* monoclinic Tl3BiNp2S6 (space group C2/m): r2SCAN+rVV10 VB1–VB2 splitting in the spin channel of the VBM 0.23 eV